We ran EAM (force field) on hexagonal Ti4Ni3 (P6/mmm) (remark: without LO-TO splitting) and found that its highest-frequency Γ mode without LO–TO splitting is 446 cm⁻¹.
When Sc2ZnGeN4 (I-4) is calculated with DFT-r2SCAN (remark: without LO-TO splitting), the highest-frequency Γ mode without LO–TO splitting is 700 cm⁻¹.
We ran DFT-r2SCAN on CdZn5SSe5 (Cm) (+3.6% shear strain between [001] and [010]) (remark: without LO-TO splitting) and found that its highest-frequency Γ mode without LO–TO splitting is 307 cm⁻¹.
We ran HSE06+D3(BJ) on trigonal ZrSn2S2Se4 (P3m1) (remark: without LO-TO splitting) and found that its highest-frequency Γ mode without LO–TO splitting is 339 cm⁻¹.
We ran PET-OMat-S (machine-learned potential) on monoclinic Cd3HgSTe3 (Pm) (under 3 GPa) (remark: without LO-TO splitting) and found that its highest-frequency Γ mode without LO–TO splitting is 253 cm⁻¹.
When orthorhombic SrCaTi2O6 (Pmc21) is calculated with DFT-r2SCAN (remark: without LO-TO splitting), the highest-frequency Γ mode without LO–TO splitting is 829 cm⁻¹.
When rhombohedral ordered In0.4Al0.6N (R3m) is calculated with DFT-PBEsol (remark: without LO-TO splitting), the highest-frequency Γ mode without LO–TO splitting is 820 cm⁻¹.
When tetragonal AgHg2InSe4 (I-42m) (biaxially strained by -1% in the (001) plane) is calculated with rev-vdW-DF2 (remark: without LO-TO splitting), the highest-frequency Γ mode without LO–TO splitting is 192 cm⁻¹.
We ran rVV10 on trigonal Zr3S5Te (P3m1) (under 1.5 GPa) (remark: without LO-TO splitting) and found that its highest-frequency Γ mode without LO–TO splitting is 331 cm⁻¹.
We ran r2SCAN+rVV10 on trigonal HfZrSe3Te (P3m1) (biaxially strained by +2% in the (0001) plane) (remark: without LO-TO splitting) and found that its highest-frequency Γ mode without LO–TO splitting is 242 cm⁻¹.
When cubic W3Ir (Pm-3n) is calculated with BEEF-vdW (remark: without LO-TO splitting), the highest-frequency Γ mode without LO–TO splitting is 247 cm⁻¹.
We ran PET-MAD-S 1.6 (machine-learned potential) on rhombohedral CdTl4Sb4Se (R3m) (remark: without LO-TO splitting) and found that its highest-frequency Γ mode without LO–TO splitting is 166 cm⁻¹.
When hexagonal MoSTe (P-6m2) is calculated with r2SCAN+D3(BJ) (remark: without LO-TO splitting), the highest-frequency Γ mode without LO–TO splitting is 439 cm⁻¹.
When trigonal PbGe8Si3 (P3m1) is calculated with GFN1-xTB (tight binding) (remark: without LO-TO splitting), the highest-frequency Γ mode without LO–TO splitting is 371 cm⁻¹.
We ran r2SCAN+D3(BJ) on bismuthinite (Bi2S3) (Pnma) ([010]–[100] shear strain: +3.6%) (remark: without LO-TO splitting) and found that its highest-frequency Γ mode without LO–TO splitting is 307 cm⁻¹.
When cubic VCoSi (F-43m) (biaxially strained by +1.6% in the (001) plane) is calculated with DFT (LDA) (remark: without LO-TO splitting), the highest-frequency Γ mode without LO–TO splitting is 381 cm⁻¹.
When monoclinic ZnSc2SeS3 (Cm) (lattice parameters set to ZnGa2SeS3 values) is calculated with DFT-r2SCAN (remark: without LO-TO splitting), the highest-frequency Γ mode without LO–TO splitting is 408 cm⁻¹.
We ran DFT-PBEsol on rhombohedral NaLiSn2Br6 (R3) (lattice parameters set to NaLiSn2Cl6 values) (remark: without LO-TO splitting) and found that its highest-frequency Γ mode without LO–TO splitting is 301 cm⁻¹.
We ran DFT-HSE06 on hexagonal Be3N2 (biaxially strained by +1.2% in the (0001) plane) (remark: without LO-TO splitting) and found that its highest-frequency Γ mode without LO–TO splitting is 1143 cm⁻¹.
We ran DFT-PBEsol on CdSbO2I (P21/m) (remark: without LO-TO splitting) and found that its highest-frequency Γ mode without LO–TO splitting is 538 cm⁻¹.
We ran PET-OMat-S (machine-learned potential) on orthorhombic Ce2Zn2Al4SiGe (Amm2) (remark: without LO-TO splitting) and found that its highest-frequency Γ mode without LO–TO splitting is 331 cm⁻¹.
We ran PET-OMat-S (machine-learned potential) on orthorhombic ZnY3N (Pmmm) (lattice parameters set to MgY3N values) (remark: without LO-TO splitting) and found that its highest-frequency Γ mode without LO–TO splitting is 346 cm⁻¹.
When monoclinic Mg3ZnSi2O8 (Cm) (uniaxial [001] strain of +3%) is calculated with DFT-PBEsol (remark: without LO-TO splitting), the highest-frequency Γ mode without LO–TO splitting is 821 cm⁻¹.
When orthorhombic CuC4N3 (Ima2) (lattice parameters set to AgC4N3 values) is calculated with HSE06+D3 (remark: without LO-TO splitting), the highest-frequency Γ mode without LO–TO splitting is 2322 cm⁻¹.
We ran HSE12s on MoPt2Ni (P4/mmm) (remark: doubtful; without LO-TO splitting) and found that its highest-frequency Γ mode without LO–TO splitting is 233 cm⁻¹.
When trigonal ordered Mg0.5Cd0.5S (P3m1) (uniaxial [1-100] strain of -2%) is calculated with CHGNet 0.3.0+D3(BJ) (machine-learned potential) (remark: without LO-TO splitting), the highest-frequency Γ mode without LO–TO splitting is 267 cm⁻¹.
We ran DFT-HSE06 on tetragonal Ba2Pd (I4/mmm) (lattice parameters set to Sr2Pd values) (remark: without LO-TO splitting) and found that its highest-frequency Γ mode without LO–TO splitting is 116 cm⁻¹.
When cubic NbMnFeSn (F-43m) is calculated with DFT-HSE06 (remark: without LO-TO splitting), the highest-frequency Γ mode without LO–TO splitting is 296 cm⁻¹.
When orthorhombic TiSe2 (Pbca) is calculated with DFT-r2SCAN (remark: without LO-TO splitting), the highest-frequency Γ mode without LO–TO splitting is 295 cm⁻¹.
We ran DFT-r2SCAN on rhombohedral ordered Mg0.2Cd0.8Se (R3m) (biaxially strained by +2.4% in the (0001) plane) (remark: without LO-TO splitting) and found that its highest-frequency Γ mode without LO–TO splitting is 293 cm⁻¹.
We ran DFT-PBEsol on monoclinic Sr2Ca2Pb2P2BiSb (Cm) (remark: without LO-TO splitting) and found that its highest-frequency Γ mode without LO–TO splitting is 242 cm⁻¹.
We ran DFT-r2SCAN on orthorhombic Cd2Ag3 (Immm) (remark: without LO-TO splitting) and found that its highest-frequency Γ mode without LO–TO splitting is 141 cm⁻¹.